Task: estimate the vdW-DF2 result for the methanol/Nb(110) adsorption system with a clean substrate surface (associative (non-dissociative) adsorption at 0.81 nm⁻²) (remark: at best metastable, as a reacted form is lower in r2SCAN+rVV10).
Answer: shortest bond from adsorbate O to surface Nb 2.53 Å